Computed values

## vacancy-ordered double perovskite Cs2SnI6
r2SCAN+rVV10, averaged at 300 K results
avg. mh*: 1.16 m0

## BaTaNbO6 [P3]
r²SCAN results
theoretical minimum vertical gap between the valence and conduction bands: 4.44 eV